Simulation summary

Calculations on LaSn2Se4 (Cmcm, No. 63) with r2SCAN+rVV10 yield an average Bader volume of La of 22.7 Å3, an average Bader volume of Sn of 21.0 Å3 and an average Bader volume of Se of 31.7 Å3. With r2SCAN, we obtain for CoPd6Cu (Fm-3m, No. 225) an average Bader volume of Co of 11.1 Å3, an average Bader volume of Pd of 15.2 Å3 and an average Bader volume of Cu of 11.1 Å3. Calculations on AlPoBr (P21/c, No. 14) with r2SCAN+rVV10 yield an average Bader volume of Al of 9.0 Å3, an average Bader volume of Po of 49.9 Å3 and an average Bader volume of Br of 42.2 Å3. With r2SCAN, we obtain for Co6Ge2B (Amm2, No. 38) an average Bader volume of Co of 10.5 Å3, an average Bader volume of Ge of 12.9 Å3 and an average Bader volume of B of 7.4 Å3.